Simulation summary

* an O vacancy with added N near the interface of amorphous SiO2 on amorphous InGaZnO4 (model 2), 1.2 Å into the amorphous InGaZnO4 from interface 1: HSE06 hybrid DFT (remark: one site in one model; shallow levels aren't counted) equilibrium trap charge state with EF at Ev of a-InGaZnO4 3 e, thermodynamically stable charge state for EF at the a-InGaZnO4 CBM 0.00 e